Simulation summary

BeV2O6 in C2/c was studied in PET-MAD corrected by r2SCAN, by classical dynamics at 300 K, where its linear thermal expansion at 300 K in dynamics under a potential corrected by DFT equals 63.9 10⁻⁶/K.
Pr2O3 in C2/m (temperature: 1600) was studied in PET-OMat corrected by r2SCAN, by classical dynamics at 300 K, where its linear thermal expansion at 300 K in dynamics under a potential corrected by DFT equals 10.7 10⁻⁶/K.
Within PET-MAD corrected by r2SCAN, by classical dynamics at 300 K, TiNb3O6 in R-3 is found to have a linear thermal expansion at 300 K in dynamics under a potential corrected by DFT of 7.0 10⁻⁶/K.
Within PET-MAD corrected by r2SCAN, by classical dynamics at 300 K, BaTa2O6 in Fm-3m (temperature: 1200) is found to have a linear thermal expansion at 300 K in dynamics under a potential corrected by DFT of 6.6 10⁻⁶/K.
Within PET-MAD corrected by r2SCAN, by classical dynamics at 300 K, Ba3Sc4O9 in R-3m (temperature: 1200) is found to have a linear thermal expansion at 300 K in dynamics under a potential corrected by DFT of 12.0 10⁻⁶/K.